Calculated properties

Calculations on TaNbO$_5$ in P2$_1$/m, no. 11 (+1.6% biaxial strain parallel to (001)) with PET-MAD-S 1.6 (machine-learned potential) yield an energy relative to the unstrained structure of 5.066 meV per atom and a direction-averaged in-plane stress σ$_{ip}$ (positive for tension) of 3.489 GPa.
With PBE0, we obtain for TaSbO$_5$ in P1, no. 1 (ordered P1 structure with 33% unlike-atom pairs) a calculated VBM–CBM gap of 4.48 eV.
With HSE06@PBE, we obtain for wurtzite BeSe a calculated lowest direct band-gap energy E$_{dir}$ of 5.027 eV. Experiment gives BeSe (zincblende, F-43m) a smallest direct gap of 5.5 eV (direct gap at zone centre).
With rigid-ion Morse (force field), we obtain for SnSiO$_4$ in Cmmm, no. 65 (-1% biaxial strain parallel to (001)) an energy relative to the unstrained structure of 3.154 meV per atom and a direction-averaged in-plane stress σ$_{ip}$ (positive for tension) of -5.065 GPa.
Calculations on Zr3VO8 in Pm-3m (at 2 GPa) with PBEsol yield a unit-cell parameter a of 4.973 Å, a theoretical density of 6.112 g/cm3, a mean NN distance of 2.120 Å, a minimum distance from V to its nearest neighbors of 2.104 Å, a maximum first-shell V–neighbour separation r$_{max}$ of 2.104 Å and a volume strain ε$_V$ of -0.770 %.
Calculations on wurtzite SiGe in P6$_3$mc, no. 186 with GW (G₀W₀@PBE) yield a calculated VBM–CBM gap of 0.90 eV. In experiments on Si0.5Ge0.5 (alloy, amorphous), the optical gap is 1.45 eV (film, hydrogenated a-Si,Ge:H, about 50 at.% Ge, glow discharge, Tauc plot).
With PBEsol, we obtain for AuCuHg$_2$Si$_2$ in F222, no. 22 (at p = 10 GPa) a D(E) averaged from about 0.2 eV below to about 0.2 eV above E$_F$ of 0.338 states/eV per atom.
With GFN1-xTB (tight binding), we obtain for Ga$_3$PAs$_2$ in P3m1, no. 156 (-1.5% biaxial strain parallel to (0001)) (remark: without LO-TO splitting) a highest-frequency Γ mode without LO–TO splitting of 315 cm⁻¹.